- freestanding (101)-oriented ZrO2 thin film 8 cation layers thick, cut from the ferroelectric orthorhombic Pca2_1 phase, polar axis c, with 1 × (NH2⁻ added on the positive face and H⁺ added on the negative face) per 37 Å² cell: r2SCAN+rVV10 (remark: not checked against measurements) bond length averaged over cation layer 1 counting inward from the face toward which the polarization points 2.093 Å, bond length averaged over cation layer 2 counting inward from the face toward which the polarization points 2.170 Å, bond length averaged over cation layer 3 counting inward from the face toward which the polarization points 2.157 Å, bond length averaged over cation layer 4 counting inward from the face toward which the polarization points 2.150 Å, bond length averaged over cation layer 5 counting inward from the face toward which the polarization points 2.149 Å, bond length averaged over cation layer 6 counting inward from the face toward which the polarization points 2.148 Å
- slab model of the monoclinic HfO2 (111) surface (P21/c, free-standing, 5 cation layers), with 1 × (3 O replaced by 2 N) on each face per 49 Å² cell: r2SCAN+rVV10 (remark: not checked against measurements) mean nearest-neighbor cation–anion distance in cation layer 1 from the surface (two-face average) 2.105 Å, mean nearest-neighbor cation–anion distance in cation layer 2 from the surface (two-face average) 2.125 Å, mean nearest-neighbor cation–anion distance in cation layer 3 from the surface (two-face average) 2.122 Å
- a free-standing (110) film of 4 cation layers cut from rutile (P42/mnm) GeO2, in-plane lattice relaxed, with areas as cut, bare: r2SCAN+rVV10 (remark: not checked against measurements) mean nearest-neighbor cation–anion distance in cation layer 1 from the surface (two-face average) 1.865 Å, mean nearest-neighbor cation–anion distance in cation layer 2 from the surface (two-face average) 1.883 Å
- slab model of the monoclinic Hf0.5Zr0.5O2 (-101) surface (P21/c, free-standing, 4 cation layers), Hf and Zr in alternate planes, bare: r2SCAN+rVV10 (remark: not checked against measurements; the film left that phase as it relaxed, and what it became depends on the search) mean nearest-neighbor cation–anion distance in cation layer 1 from the surface (two-face average) 2.051 Å, mean nearest-neighbor cation–anion distance in cation layer 2 from the surface (two-face average) 2.162 Å
- a free-standing (0001) film of 8 cation layers cut from α (corundum, R-3c) Ga2O3, indexed on a 5.0 × 5.0 × 13.4 Å cell, bare: r2SCAN+rVV10 (remark: not checked against measurements) mean nearest-neighbor cation–anion distance in cation layer 1 from the surface (two-face average) 1.891 Å, mean nearest-neighbor cation–anion distance in cation layer 2 from the surface (two-face average) 1.988 Å, mean nearest-neighbor cation–anion distance in cation layer 3 from the surface (two-face average) 1.988 Å, mean nearest-neighbor cation–anion distance in cation layer 4 from the surface (two-face average) 1.983 Å
- a free-standing (101) film of 4 cation layers cut from anatase (I41/amd) TiO2, at -2% biaxial strain, bare: r2SCAN+rVV10 (remark: not checked against measurements) mean nearest-neighbor cation–anion distance in cation layer 1 from the surface (two-face average) 1.905 Å, mean nearest-neighbor cation–anion distance in cation layer 2 from the surface (two-face average) 1.927 Å
- unsupported (110) nanosheet of 9 cation layers taken from cubic rock-salt MgO (Fm-3m), bare: r2SCAN+rVV10 (remark: not checked against measurements) mean nearest-neighbor cation–anion distance in cation layer 1 from the surface (two-face average) 2.038 Å, mean nearest-neighbor cation–anion distance in cation layer 2 from the surface (two-face average) 2.077 Å, mean nearest-neighbor cation–anion distance in cation layer 3 from the surface (two-face average) 2.096 Å, mean nearest-neighbor cation–anion distance in cation layer 4 from the surface (two-face average) 2.092 Å, mean nearest-neighbor cation–anion distance in cation layer 5 from the surface (two-face average) 2.094 Å
- substrate-free film with 6 layers of cations cut parallel to (100) from a theta-phase Al2O3 crystal (C2/m), indexed on a 11.8 × 2.9 × 5.6 Å cell, in-plane lattice relaxed, with areas as cut, bare: r2SCAN+rVV10 (remark: not checked against measurements) mean nearest-neighbor cation–anion distance in cation layer 1 from the surface (two-face average) 1.832 Å, mean nearest-neighbor cation–anion distance in cation layer 2 from the surface (two-face average) 1.842 Å, mean nearest-neighbor cation–anion distance in cation layer 3 from the surface (two-face average) 1.845 Å
- free-standing (100) film of 4 cation layers cut from body-centred tetragonal (P42/mnm) GaN, indexed on a 5.5 × 5.5 × 3.2 Å cell, bare: r2SCAN+rVV10 (remark: not checked against measurements) mean nearest-neighbor cation–anion distance in cation layer 1 from the surface (two-face average) 1.895 Å, mean nearest-neighbor cation–anion distance in cation layer 2 from the surface (two-face average) 1.940 Å
- substrate-free SnO2 film (tetragonal rutile, P42/mnm) with (110) orientation and 4 layers of cations, 2×1 cell, with 2 × (O replaced by 2 F) on each face per 43 Å² cell: r2SCAN+rVV10 (remark: not checked against measurements) mean nearest-neighbor cation–anion distance in cation layer 1 from the surface (two-face average) 2.042 Å, mean nearest-neighbor cation–anion distance in cation layer 2 from the surface (two-face average) 2.061 Å
- free-standing (10-11) film of 2 cation layers cut from hexagonal (P-3m1) La2O3, indexed on a 3.9 × 3.9 × 6.1 Å cell, bare: r2SCAN+rVV10 (remark: not checked against measurements; the film left that phase as it relaxed, and what it became depends on the search) mean nearest-neighbor cation–anion distance in cation layer 1 from the surface (two-face average) 2.399 Å